Computed values

Task: estimate the DFT-r2SCAN result for Al in the fcc-Cu Σ9(111)/(-1-15)[1-10] asymmetric tilt GB (lowest-energy site, one solute atom per 1.00 nm²).
Answer: shortest Al-Cu distance from the solute 2.53 angstrom, Al solute charge from Bader analysis 1.52 e and volume of the Voronoi polyhedron around the Al solute 12.8 Å³